First-principles data

* a-InGaZnO4, Zn atom (bonded to 5 O; to 6 O without the defect; 2.29 Å from the defect) at interstitial H (charge -1; as a hydroxyl; nearest metals Zn at 2.3 Å, Ga at 2.4 Å, Zn at 2.6 Å, Ga at 2.7 Å and Zn at 2.7 Å): LAK on r²SCAN geometries (remark: such values missed their lab check; a learned potential made the glass; the structure isn't a minimum in HSE06; it may ionize in a larger cell; metals trap two of the electrons, and in HSE06 such forms are almost never as stable as charge +1; includes a lasting rearrangement of the glass; the sign means little, as η is near 1) quadrupole coupling C_Q of ⁶⁷Zn -22.6 MHz